crystal	case	theory	remark	¹⁷O principal hyperfine coupling constant (smallest in magnitude) [MHz]	¹⁷O principal hyperfine coupling constant (middle by magnitude) [MHz]	principal component of A(¹⁷O) with the largest absolute value [MHz]	core contribution to the ¹⁷O Fermi contact term [MHz]
baddeleyite-type HfO2	S-Lu pair (S(O)–Lu(Hf)), charge 0, spin 1/2, on the O site with 3 Hf at a mean 2.08 Å, about C1 symmetry, nucleus: O with 3 Hf at 2.06 to 2.23 Å and 1 S at 2.35 Å, 2.35 Å from the atom with the most spin	hybrid DFT (HSE06)	this charge is never the stable one	-8.25	-9.04	-148	39.9